DFT results

wurtzite gallium mononitride [P6<sub>3</sub>mc, no. 186], point defect Cr<sub>Ga</sub>, charge -1, spin 2, about C3v symmetry, nucleus: Cr with 4 N at 2.02 to 2.10 Å, part of the defect and with the most spin
functional: hybrid DFT (HSE06)
remark: transition-metal guests' couplings missed their lab check; the orbital term is left out, and may be large
smallest-magnitude principal value of the ⁵³Cr hyperfine tensor: 15.5 MHz
intermediate-magnitude principal HFCC A<sub>ii</sub>(⁵³Cr): 15.5 MHz
largest-magnitude principal value of the ⁵³Cr hyperfine tensor: 35.5 MHz
core-polarization correction to the Fermi-contact hyperfine coupling of chromium-53: 49.0 MHz